Simulation summary

| Crystal | Symmetry | Case | Theory | Remark | Result |
|---|---|---|---|---|---|
| (011)-oriented BaMgInAl2 surface | Imm2 | terminated by half a plane of Ba over Al and, on the other side, terminated by half a plane of Ba over Mg | DFT-r2SCAN | - | average surface energy 0.84 J/m2; mean tensile surface stress τ (in-plane average) 0.9 N/m |
| CH10AlFN2O6P2 | Cmcm | C vacancy | r2SCAN+rVV10 with HSE06 band edges | further charges may be stable | zero-phonon energy for electron capture at a centre of charge +2 5.64 eV; E_rel (e⁻ capture at q = +2) 2.58 eV; mean energy of the phonons coupled to electron capture by a center of charge +2 52 meV; HR factor S, lower limit (e⁻ capture, charge state +2) 49.7; classical electron capture barrier for charge state +2 0.91 eV; emission peak energy for radiative electron capture in charge state +2 3.06 eV |
| Cu2Ga2TeS3 | C2 | self-trapped hole | DFT-r2SCAN | no self-trapped carrier was found | self-trapping energy 0.00 eV |
| spinel ZnRh2O4 | - | substitutional Li impurity at the Zn site (Li_Zn), under the most favorable growth conditions for the defect | r2SCAN with HSE06 band edges | further charges may be stable | formation energy (EF = Eg/2) -0.29 eV |